Calculated properties

Ta₄BaO₆ (space group P4/mmm, no. 123) by PBEsol (remark: without LO-TO splitting) => top optical phonon 595 cm-1
HfPdNiAl (space group F-43m) by SevenNet-0 (machine-learned potential) (remark: without LO-TO splitting) => top optical phonon 238 cm-1